DFT results

| Compound | Symmetry | Case | Method | Remark | Result |
|---|---|---|---|---|---|
| PbSn4Se5 | C2/m, monoclinic | (100) slab, 12.2 Å slab | PBEsol | doubtful: the cells may differ in a second way, such as a distortion that only some of them made, so their differences needn't come from the stated change | surface energy γ 0.33 J/m² |
| GeSi2C2Sn | P63mc | neutral Sn-on-Si antisite (3-fold site), 36-atom cell | r²SCAN+SOC | - | electronic density of states near the Fermi level (within about 0.4 eV) 0.121 states/eV per atom |
| B4PAs2Sb | Cm, monoclinic | S_As center (site 1 of 2), sublattice concentration 1/12 | r2SCAN | - | energy of substitution 1.62 eV |
| Zr6InC | R-3 | (11-20) surface, 12.8 Å film | HSE06 | doubtful: it includes the strain energy of another functional's geometry | surface energy γ 1.78 J/m² |
| Pt5GaP | P4/mmm, tetragonal | Ag_Ga center, sublattice concentration 1/4 | r2SCAN | - | length of lattice vector a 3.901 Å; lattice parameter c 6.983 Å; mean dopant-site bond length (CN = 12) 2.841 Å; relative variation of the volume per atom 0.771 % |
| CaPd2InGa | P4/nmm, tetragonal | (100) slab, 8.7 Å slab | HSEsol | - | electronic density of states near the Fermi level (within about 0.2 eV) 0.406 states/eV per atom |
| Pt6Ga8Si | R-3, rhombohedral | (10-11) slab, 11.7 Å slab | r²SCAN+SOC | doubtful: it includes the strain energy of another functional's geometry | surface energy γ 1.27 J/m² |
| NbW | P4/nmm | (001) surface, 6.5 Å film | HSE06 | - | electronic density of states near the Fermi level (within about 0.2 eV) 1.154 states/eV per atom |